formula & space group & functional & remark & result \\
\hline
TaTiC2 & P4/mmm & WC & doubtful: it includes the strain energy of another functional's geometry & TaC–TiC mixing energy (Fm-3m endmembers as reference) -68.60 meV per atom \\
InBNP & R3m & DFT (LDA) & - & E$_{form}$ -0.32 eV/atom \\